Computed values

crystal; space group; functional; ΔE_mix vs. P4/nmm BaAu2AlSn and P4/nmm SrAu2AlSn [meV atom⁻¹]
BaSrAu4Al2Sn2; Imma; DFT-r2SCAN; 1.169
BaSr3Au8Al4Sn4; I4mm; DFT-r2SCAN; 0.534